{"formula": "rhombohedral Ba4N2HBr", "sg": "R-3m", "case": "neutral vacancy on the Ba sublattice (V_Ba) (3-fold site), 32-atom cell, from the pure elements", "xc": "GGA-PBEsol", "E_form [eV]": 4.01}
{"formula": "hexagonal Y3PdZn3Si2", "sg": "P-62m", "case": "(10-10) face, 17.6 Å film", "xc": "r²SCAN", "average nearest-neighbor distance ⟨dNN⟩ [Å]": 2.699, "slab thickness between the outermost nuclei [Å]": 16.66, "shortest interatomic distance d_min [Å]": 2.590}
{"formula": "tetragonal VW2Ge3Si3", "sg": "I4mm", "xc": "r²SCAN+SOC", "remark": "doubtful: it includes the strain energy of another functional's geometry", "heat of formation [eV per atom]": -0.10}
{"formula": "monoclinic Ti5GeSb2", "sg": "C2/c", "case": "In atom occupying a Ge lattice site (In_Ge), 1 in 4", "xc": "SG4", "remark": "doubtful: it includes the strain energy of another functional's geometry", "substitution energy [eV]": 1.87}
{"formula": "orthorhombic TiRe3Pd10Cu2", "sg": "Pmmm", "xc": "BEEF-vdW", "remark": "doubtful: it includes the strain energy of another functional's geometry", "heat of formation [eV per atom]": 0.20}
{"formula": "monoclinic Cu2ZrS3", "sg": "P21/m", "case": "nanosheet, 1 layer", "xc": "rVV10", "conduction band minimum below the vacuum level [eV]": 4.84}
{"formula": "rhombohedral BaSr2Cu", "sg": "R-3m", "case": "(11-20) face, 6.5 Å film", "xc": "MS1", "work function φ [eV]": 2.48}
{"formula": "monoclinic BiSb2GaSe6", "sg": "Cm", "xc": "HSEsol+SOC", "calculated minimum direct band gap [eV]": 0.902}
{"formula": "Ga4TeS3", "sg": "Cm", "xc": "r²SCAN+D3(BJ)", "hole effective mass (harmonic mean over directions) [m_e]": 0.440}
{"formula": "YMnPdSi2", "case": "(100) slab, about 8 Å thick, with Fe for the outermost Mn", "xc": "HSE", "near-Fermi-level density of states (DOS, window half-width ≈ 0.2 eV) [states/eV per atom]": 0.290, "spin polarization P close to the Fermi level [%]": 38.97, "largest single-site spin moment (m_max) [Bohr magnetons]": 3.793}
{"formula": "orthorhombic NbRu3Ni2Al4", "sg": "Amm2", "case": "(010) face, 4.2 Å film", "xc": "r²SCAN+rVV10", "specific surface energy [J/m2]": 2.53}
{"formula": "monoclinic Hf2Ta4C5", "sg": "C2/m", "case": "Si atom occupying a C lattice site (Si_C) (next to 6 Hf), 1 in 15", "xc": "r²SCAN", "cell parameter a [Å]": 6.114, "b lattice parameter [Å]": 3.501, "unit-cell parameter c [Å]": 14.18, "average of the 6 shortest interatomic distances from the doping site [Å]": 2.557, "lattice volume change on a per-atom basis [%]": 2.829}
{"formula": "rhombohedral Li2HCl", "sg": "R-3m", "case": "(11-20) face, 11.6 Å film", "xc": "DFT-LDA", "conduction band minimum below the vacuum level [eV]": 2.11}
{"formula": "tetragonal FeRhPd", "sg": "P4/nmm", "xc": "BLYP", "magnetization M [μB/atom]": 1.07}
{"formula": "GaAl3Sb4", "sg": "P3m1", "xc": "GGA-PBEsol", "calculated maximum bandgap in the neighbourhood of the Fermi energy [eV]": 0.414, "calculated ε(lowest unoccupied) − ε(highest occupied) [eV]": 0.414}
{"formula": "thallous fluoride", "case": "(010) slab, about 9 Å thick, with K for the outermost Tl", "xc": "HSEsol", "conduction band minimum below the vacuum level [eV]": 0.97}
{"formula": "monoclinic lead titanium oxide", "sg": "C2/c", "case": "Ge atom occupying a Pb lattice site (Ge_Pb) (site 2 of 2), 1 in 8", "xc": "HSE", "remark": "doubtful: it includes the strain energy of another functional's geometry", "substitution energy [eV]": 0.25}
{"formula": "triclinic SrMoN3", "sg": "P1", "case": "Ge atom occupying a N lattice site (Ge_N) (site 4 of 6), 1 in 18", "xc": "mBEEF", "net magnetic moment of the simulation cell (spin only) [Bohr magnetons]": 1, "largest single-site spin moment (m_max) [Bohr magnetons]": 0.359}
{"formula": "CsHg2GaSe4", "case": "(001) slab, about 9 Å thick (on the ordered crystal's own axes), with Cu for the outermost Hg", "xc": "r²SCAN", "conduction band minimum below the vacuum level [eV]": 5.48}
{"formula": "HBiSe2O6", "case": "sheet", "xc": "HSE", "remark": "doubtful", "conduction band minimum below the vacuum level [eV]": 1.77}
{"formula": "monoclinic Ba2CPNBr2", "sg": "Cm", "xc": "r²SCAN", "remark": "doubtful", "CBM effective mass [m_e]": 1.16}
{"formula": "Zr2Ni2Sn", "sg": "P42/mnm", "case": "neutral Sn vacancy, 40-atom cell, from the pure elements", "xc": "SevenNet-l3i5 (machine-learned potential)", "E_form [eV]": 2.30}
{"formula": "hexagonal Au7Cu2", "sg": "P-62m", "case": "neutral vacancy on the Au sublattice (V_Au) (11-fold site), 27-atom cell, Au-rich", "xc": "PET-OMat-S (machine-learned potential)", "E_form [eV]": 0.34}
{"formula": "BeCd2SeTe2", "sg": "I-4m2", "case": "(100) surface, 10.6 Å film", "xc": "HSE", "calculated minimum direct band gap [eV]": 2.085}
{"formula": "BaGa5", "sg": "P6/mmm", "xc": "GGA-PBEsol", "lowest zone-center optical phonon frequency (negative if imaginary) [cm-1]": 61.78}
{"formula": "HfNb3WC5", "sg": "R3m", "xc": "r²SCAN", "near-Fermi-level density of states (DOS, window half-width ≈ 0.4 eV) [states/eV per atom]": 0.310}
{"formula": "ZrSe2", "sg": "C2/m", "xc": "r²SCAN", "bulk modulus [GPa]": 62}
{"formula": "bct elemental tin", "sg": "I4/mmm", "case": "(101) face, 15.4 Å film", "xc": "MVS", "near-Fermi-level density of states (DOS, window half-width ≈ 0.2 eV) [states/eV per atom]": 0.511}
{"formula": "triclinic Ir2W2PO9", "sg": "P1", "case": "close pair", "xc": "HSE", "near-Fermi-level density of states (DOS, window half-width ≈ 0.4 eV) [states/eV per atom]": 0.153}
{"formula": "tetragonal ordered Ta0.5Nb0.5Cr2", "sg": "I-4m2", "xc": "AM05", "near-Fermi-level density of states (DOS, window half-width ≈ 0.4 eV) [states/eV per atom]": 1.091}
{"formula": "monoclinic Pb4Cd3SnSe8", "sg": "Pm", "case": "neutral vacancy on the Cd sublattice (V_Cd) (site 3 of 3), 32-atom cell", "xc": "BLYP", "calculated maximum bandgap in the neighbourhood of the Fermi energy [eV]": 0.337, "calculated ε(lowest unoccupied) − ε(highest occupied) [eV]": 0.000}
{"formula": "Sr2Pd3CuZn4", "sg": "P-4m2", "xc": "v2-sregTM", "near-Fermi-level density of states (DOS, window half-width ≈ 0.4 eV) [states/eV per atom]": 0.380}